According to rVV10, La substituting for Ba in BaPtSi3 (I4mm) (1 in 5) has a density of states within about 0.4 eV of the Fermi energy of 0.327 states/eV per atom.
According to DFT-LDA, a nanosheet of orthorhombic InI (No. 63) (2 layers) has an EA of 3.4 eV.
According to RPBE, Cu substituting for Mg in tetragonal CdMgO₂ (No. 115) (1 in 8) has a net spin magnetization integrated over the cell of 1 Bohr magnetons and a largest local magnetic moment (spin contribution) of 0.577 Bohr magnetons.
At the DFT-LDA level, Cl substituting for O (site 2 of 2) in orthorhombic SnSiO₄ (No. 20) (6.25% Cl) shows a net spin magnetization integrated over the cell of 1 Bohr magnetons and a largest local magnetic moment (spin contribution) of 0.592 Bohr magnetons.
According to PBE+D3(BJ), a neutral H interstitial in wurtzite AlN (P63mc) (36-atom cell) has a net spin magnetization integrated over the cell of 1 Bohr magnetons and a largest local magnetic moment (spin contribution) of 0.614 Bohr magnetons.
At the GGA-PBEsol level, a nanosheet of trigonal SnHf₃Se₈ (No. 164) (2 layers) shows a work function Φ of 5.7 eV.
At the GGA-PBEsol level, the (110) surface of IrCoAl2 (Fm-3m) (4.1 Å film) shows a work function Φ of 4.9 eV.
At the DFT-LDA level, orthorhombic SnPd₂Ge (No. 31) shows an enthalpy of formation of -0.5 eV per atom.